{"compound": "Pd8AuAl2", "space_group": "C2/m, #12", "method": "r2SCAN meta-GGA", "G [GPa]": 49.8, "Young's modulus E [GPa]": 136, "lateral contraction ratio ν": 0.37, "density [g/cm3]": 11.2, "bulk modulus −V(∂P/∂V) [GPa]": 171, "Ranganathan–Ostoja-Starzewski anisotropy index": 1.2}
{"compound": "Cs2LiVS4", "space_group": "Fddd, #70", "method": "r2SCAN+rVV10 shifted to the HSE06 gap", "refractive index in the long-wavelength limit": 2.09, "ε_∞": 4.37, "refractive index at 589 nm": 2.25, "static electronic birefringence": 0.056, "Δn(589 nm)": 0.102, "threshold energy for direct absorption of 1 per micrometer [eV]": 2.83}
{"compound": "BaAgTe2Se4", "space_group": "I-42m, #121", "method": "r2SCAN+rVV10", "absorption cross section per unit volume of a small sphere in water from 400 to 700 nm [μm²/μm³]": 23, "absorption cross section per unit volume of a small sphere in water from 700 to 1350 nm [μm²/μm³]": 7.4}
{"compound": "RbInPaCl6", "space_group": "P-31c, #163", "method": "r2SCAN+rVV10", "saturation magnetic polarisation J_s [T]": 0.038}
{"compound": "AgZnIn3", "space_group": "P21/m", "method": "r2SCAN meta-GGA", "mean Bader charge on silver atoms [e]": -0.29, "mean Bader charge on zinc atoms [e]": -0.02, "mean Bader charge on indium atoms [e]": 0.10}
{"compound": "SnP2Se6", "space_group": "R3", "method": "r2SCAN + spin-orbit coupling", "spin splitting of the valence band [meV]": 32, "conduction-electron spin splitting [meV]": 0.00, "k-linear conduction-band spin-splitting coefficient [eV Å]": 0.20}
{"compound": "La2Co2Br", "space_group": "P-6m2, #187", "method": "r2SCAN meta-GGA", "mean ε2 over 800–2500 nm (interband only, no Drude term)": 19}
{"compound": "Pd8Pt2Ag", "space_group": "C2/m, #12", "method": "r2SCAN meta-GGA", "mean atomic volume [A^3/atom]": 15}
{"compound": "YFe2Al2B", "space_group": "P4/mmm, #123", "method": "r2SCAN meta-GGA", "net magnetic moment μ [μB/atom]": 0.0}
{"compound": "NbMn2Pt", "space_group": "P4/mmm, #123", "method": "r2SCAN meta-GGA", "N(E_F) with SOC [per eV per atom]": 0.39, "spin-orbit-corrected cohesive energy E_coh [eV/atom]": 4.88}
{"compound": "Ta6VMo5", "space_group": "Immm", "method": "r2SCAN meta-GGA", "ρ × λ (worst axis) [×10⁻¹⁶ Ω m²]": 11.3}
{"compound": "N2TeSe2", "space_group": "C2/m", "method": "r2SCAN+rVV10", "Se-site V_zz [×10²¹ V/m²]": 0.16, "η_Q(Se)": 0.89}
{"compound": "LaY4Al2", "space_group": "R-3m, #166", "method": "r2SCAN meta-GGA", "La 5d orbital occupancy per atom": 2.3, "lanthanum 5d band centre (filled states only, Fermi level at zero) [eV]": -1.61, "La 4f orbital occupancy per atom": 0.1, "lanthanum 4f band centre (filled states only, Fermi level at zero) [eV]": -0.92, "Y 4d orbital occupancy per atom": 2.0, "yttrium 4d band centre (filled states only, Fermi level at zero) [eV]": -1.19}
{"compound": "K3Na2ZnF9", "space_group": "P-3m1", "method": "HSE06 hybrid DFT", "computed band gap in one spin channel [eV]": 9.17}
{"compound": "Mg8RhPd2", "space_group": "C2/m", "method": "r2SCAN meta-GGA", "Rh 4d PDOS at E_F (states/eV/Rh atom)": 0.44, "Pd 4d PDOS at E_F (states/eV/Pd atom)": 0.10}
{"compound": "V3NiP4", "space_group": "Pm, #6", "method": "r2SCAN meta-GGA", "elastic stiffness C11 [GPa]": 269, "elastic stiffness C12 [GPa]": 42.3, "elastic stiffness C13 [GPa]": 109, "elastic stiffness C22 [GPa]": 192, "elastic stiffness C23 [GPa]": 76.6, "elastic stiffness C33 [GPa]": 278}